DFT results

A surface Hf atom (bonded to H and 6 O; 0.9 Å below the adsorbate-free surface's top heavy atom; one of 2 alike) beside intact adsorbed SiH4 on bare monoclinic HfO2(-111) (coverage 0.76 per nm²) was studied in r²SCAN ΔSCF on r²SCAN+rVV10 geometries (remark: its lab check passed, but had no case like this; its calibration, in a metal, may not carry over; at best metastable, as a reacted form is lower; less sure for a transition metal in a compound), where its core-level Hf 4f7/2 binding energy (from the vacuum level of the adsorbate-free surface, calibrated to one measured line) equals 21.47 eV.